{"compound": "Br12MnTb7", "space_group": "R-3", "method": "r2SCAN+rVV10", "remark": "may be too low, without LO-TO splitting", "upper limit of the phonon spectrum [cm^-1]": 229}
{"compound": "BaLa2O8Te", "space_group": "P-1", "method": "r2SCAN meta-GGA", "upper limit of the phonon spectrum [cm^-1]": 912, "phonon band center [cm^-1]": 314, "Debye temperature from the mean phonon frequency [K]": 602, "widest gap in the phonon density of states [cm^-1]": 215, "vibrational energy at 0 K [meV per atom]": 58.4, "isochoric specific heat capacity (298 K) [J/(g K)]": 0.357}
{"compound": "BaAg2SiSeS3", "space_group": "Cm", "method": "r2SCAN meta-GGA", "upper limit of the phonon spectrum [cm^-1]": 538, "highest LO phonon frequency at Γ [cm^-1]": 538, "phonon band center [cm^-1]": 180, "Debye temperature from the mean phonon frequency [K]": 344, "widest gap in the phonon density of states [cm^-1]": 99, "vibrational energy at 0 K [meV per atom]": 33.4}
{"compound": "inverse perovskite OSnSr3", "method": "r2SCAN+rVV10", "remark": "may be too low, without LO-TO splitting", "upper limit of the phonon spectrum [cm^-1]": 361}
{"compound": "B2HO9P2Rb", "space_group": "P2_1/c", "method": "r2SCAN meta-GGA", "upper limit of the phonon spectrum [cm^-1]": 2218, "highest LO phonon frequency at Γ [cm^-1]": 2218, "phonon band center [cm^-1]": 637, "Debye temperature from the mean phonon frequency [K]": 1223, "widest gap in the phonon density of states [cm^-1]": 706, "vibrational energy at 0 K [meV per atom]": 118.5}
{"compound": "2H delafossite AlAuO2", "method": "r2SCAN meta-GGA", "upper limit of the phonon spectrum [cm^-1]": 816, "highest LO phonon frequency at Γ [cm^-1]": 816, "phonon band center [cm^-1]": 382, "Debye temperature from the mean phonon frequency [K]": 732, "widest gap in the phonon density of states [cm^-1]": 0, "vibrational energy at 0 K [meV per atom]": 71.0}
{"compound": "Cu2K3O4", "space_group": "Cmcm", "method": "r2SCAN meta-GGA", "upper limit of the phonon spectrum [cm^-1]": 649, "highest LO phonon frequency at Γ [cm^-1]": 649, "phonon band center [cm^-1]": 273, "Debye temperature from the mean phonon frequency [K]": 523, "widest gap in the phonon density of states [cm^-1]": 19, "vibrational energy at 0 K [meV per atom]": 50.7}
{"compound": "LaOS", "space_group": "Cmce", "method": "r2SCAN meta-GGA", "upper limit of the phonon spectrum [cm^-1]": 508, "highest LO phonon frequency at Γ [cm^-1]": 508, "phonon band center [cm^-1]": 238, "Debye temperature from the mean phonon frequency [K]": 456, "widest gap in the phonon density of states [cm^-1]": 14, "vibrational energy at 0 K [meV per atom]": 44.2}
{"compound": "calcium pyroborate (Ca2B2O5)", "space_group": "P2_1/c", "method": "r2SCAN meta-GGA", "upper limit of the phonon spectrum [cm^-1]": 1479, "highest LO phonon frequency at Γ [cm^-1]": 1479, "phonon band center [cm^-1]": 524, "Debye temperature from the mean phonon frequency [K]": 1005, "widest gap in the phonon density of states [cm^-1]": 176, "vibrational energy at 0 K [meV per atom]": 97.4}
{"compound": "Cr4F12Fe", "space_group": "Immm", "method": "r2SCAN+U", "remark": "has imaginary modes; may be too low, without LO-TO splitting", "upper limit of the phonon spectrum [cm^-1]": 564}
{"compound": "Ba3MnTi2O9", "space_group": "P63mc", "method": "r2SCAN+U", "upper limit of the phonon spectrum [cm^-1]": 777, "highest LO phonon frequency at Γ [cm^-1]": 777, "phonon band center [cm^-1]": 325, "Debye temperature from the mean phonon frequency [K]": 623, "widest gap in the phonon density of states [cm^-1]": 23, "vibrational energy at 0 K [meV per atom]": 60.4}
{"compound": "CaCu6O8", "space_group": "Fm-3m", "method": "r2SCAN meta-GGA", "remark": "may be too low, without LO-TO splitting", "upper limit of the phonon spectrum [cm^-1]": 578}